Simulation summary

Ta7Ru (space group I4/mmm) by PET-OMat-S (machine-learned potential) → elastic constant C44 57.21 GPa, Poisson's ratio (Hill average) 0.368, longitudinal speed of sound in a polycrystal 4.176 km/s, transverse speed of sound in a polycrystal 1.907 km/s, elastic Debye temperature 246.0 K
hexagonal Zr$_4$InCdC$_2$ (space group P$\bar{6}$m2) by PET-MAD-S 1.6 (machine-learned potential) → elastic constant C44 32.81 GPa, Poisson's ratio (Hill average) 0.278, longitudinal speed of sound in a polycrystal 5.043 km/s, transverse speed of sound in a polycrystal 2.797 km/s, elastic Debye temperature 351.2 K
trigonal Hf$_4$ZrS$_9$Se (space group P3m1) by SevenNet-l3i5+D3(BJ) (machine-learned potential) → elastic constant C44 15.48 GPa, Poisson's ratio (Hill average) 0.241
tetragonal Zn$_3$Mg$_2$S$_4$Se (space group I$\bar{4}$m2) by SevenNet-l3i5+D3(BJ) (machine-learned potential) → elastic constant C44 27.29 GPa, Poisson's ratio (Hill average) 0.355, longitudinal speed of sound in a polycrystal 5.221 km/s, transverse speed of sound in a polycrystal 2.477 km/s, elastic Debye temperature 299.8 K